Compound; Case; Theory; Remark; Thermochemical onset at 0 K [eV]
gas-phase dissociative electron attachment e⁻ + As(NHMe)3 → As(NHMe)2⁻ + NHMe; -; B2GP-PLYP-D3(BJ)//ωB97X-D3(BJ); not checked against measurements; 1.99
gas-phase dissociative ionization e⁻ + Pt(CO)2(NMe3) → Pt(CO)2 + NMe3⁺ + 2 e⁻; -; r2SCAN-D4//ωB97X-D3(BJ); not checked against measurements; 8.24
gas-phase dissociative electron attachment e⁻ + ScCp2Br → ScCp2⁻ + Br; -; r2SCAN-D4//ωB97X-D3(BJ); "not checked against measurements; a ground state's spin is unsure"; 4.21
gas-phase dissociative ionization e⁻ + GeMe(OMe)2 → GeMe(OMe)⁺ + OCH3 + 2 e⁻; -; CCSD(T)//ωB97X-D3(BJ); not checked against measurements; 10.51
the gas-phase dissociative electron attachment e⁻ + TaCl4(hfac) → TaCl4 + hfac⁻; hfac: hexafluoroacetylacetonato; ωB97M-V//ωB97X-D3(BJ); not checked against measurements; 0.12
gas-phase dissociative ionization e⁻ + TiPh(OMe)3 → TiPh(OMe)2⁺ (rearranged) + OCH3 + 2 e⁻; -; PBE0-D3(BJ)//ωB97X-D3(BJ); not checked against measurements; 10.42
gas-phase dissociative electron attachment e⁻ + Ti(NH2)3(NMe2) → Ti(NH2)3⁻ + NMe2; -; CCSD(T)//ωB97X-D3(BJ); "not checked against measurements; a ground state's spin is unsure"; 3.53
the gas-phase dissociative ionization e⁻ + AsPhCl2 → AsCl2 + Ph⁺ + 2 e⁻; -; CCSD(T)//ωB97X-D3(BJ); not checked against measurements; 11.39
gas-phase ion-pair formation e⁻ + CrO2(NEtMe)2 → CrO(NEtMe)2⁺ + O⁻ + e⁻; -; B2GP-PLYP-D3(BJ)//ωB97X-D3(BJ); "not checked against measurements; the double hybrid and the other functionals disagree"; 12.98
gas-phase dissociative electron attachment e⁻ + V(NtBu)H3 → VH3 + NtBu⁻; -; r2SCAN-D4//ωB97X-D3(BJ); "not checked against measurements; the double hybrid and the other functionals disagree"; 4.17
the gas-phase dissociative ionization e⁻ + Mg(NH2)(NHtBu) → Mg(NHtBu)⁺ (rearranged) + NH2 + 2 e⁻; -; CCSD(T)//ωB97X-D3(BJ); not checked against measurements; 10.23
gas-phase ion-pair formation e⁻ + RuH(iPr-amd)(CO)2 → RuH(CO)2⁻ + iPr-amd⁺ (rearranged) + e⁻; iPr-amd: N,N'-diisopropylacetamidinato; ωB97M-V//ωB97X-D3(BJ); not checked against measurements; 8.13
the gas-phase dissociative electron attachment e⁻ + ScCl3(PH3) → ScCl2(PH3)⁻ (as loosely held pieces) + Cl; -; B2GP-PLYP-D3(BJ)//ωB97X-D3(BJ); not checked against measurements; 4.67
gas-phase dissociative electron attachment e⁻ + Sc(NH2)(OEt)2 → Sc(NH2)(OEt) + OEt⁻; -; CCSD(T)//ωB97X-D3(BJ); not checked against measurements; 3.53
gas-phase ion-pair dissociation e⁻ + TaCl4(OSiH3) → TaCl3(OSiH3)⁺ + Cl⁻ + e⁻; -; CCSD(T)//ωB97X-D3(BJ); not checked against measurements; 6.81
gas-phase dissociative electron attachment e⁻ + Pt(CO)2(py) → Pt(CO)(py)⁻ + CO; py: pyridine; ωB97M-V//ωB97X-D3(BJ); not checked against measurements; -0.16